Crystal	Space group	System	Theory	Remark	Result
α-quartz silica	-	point defect B_i, net spin moment: 1 μB for charge 0, 0 μB for charge -1, metastable defect configuration for charge 0	DD-r2SCAN	one charge is never the lowest (negative U); one vibration describes it poorly; such values missed their lab check	Huang Rhys factor (charge 0, from the geometry of charge -1) 42; effective phonon energy (charge 0, along the 0/-1 configuration coordinate) 35 meV; Huang Rhys factor (charge -1, from the geometry of charge 0) 44; effective phonon energy (charge -1, along the 0/-1 configuration coordinate) 45 meV; emission width at 0 K (hole capture at charge -1) 0.59 eV
beta-gallium oxide	C2/m	C_O–H_i, oxygen site having 3 gallium neighbours, mean distance 1.91 Å, excess of spin-up over spin-down worth 0 μB at charge +1 and 1 μB at charge 0, charge +1 relaxed to a metastable form	HISS	a lower electronic state was found; one charge is never the lowest (negative U); one vibration describes it poorly; from an extrapolated curve; such values missed their lab check	Huang Rhys factor (charge 0, from the geometry of charge +1) 68
zinc oxide	-	point defect Ru_Zn, net spin moment: 4 μB for charge +2, 5 μB for charge +1, metastable defect configuration for charge +2	HISS	a lower electronic state was found; one vibration describes it poorly; such values missed their lab check	Huang Rhys factor (charge +2, from the geometry of charge +1) 41; effective phonon energy (charge +2, along the +2/+1 configuration coordinate) 42 meV; Huang Rhys factor (charge +1, from the geometry of charge +2) 55; effective phonon energy (charge +1, along the +2/+1 configuration coordinate) 39 meV